DFT results

With DFT-r2SCAN, we obtain for hexagonal Zr3C2Cl2 (P63mc, No. 186) a cell volume per atom of 17.3 Å^3/atom.
With Boltzmann equation in PET-MAD, on a structure that the potential relaxed and DFT didn't, we obtain for monoclinic GaInCs2Te4 (C2/c, No. 15) (temperature: 300) an orientationally averaged κph at T = 300 K from the BTE with MLIP force constants of 0.26 W/m-K, a highest principal lattice thermal conductivity at 300 K from the Peierls–Boltzmann equation with a machine-learned force field of 0.30 W/m-K, a Boltzmann-transport lattice thermal conductivity κl along the poorest-conducting direction at 300 K from a machine-learned force field of 0.19 W/m-K, a max-to-min anisotropy ratio of the phonon thermal conductivity at 300 K from BTE calculations with a machine-learned force field of 1.64, a MLIP-BTE average κ_lat at 300 K with no isotope scattering of 0.26 W/m-K and a mean relative phonon linewidth at 300 K (BTE, machine-learning potential) of 5.29 %.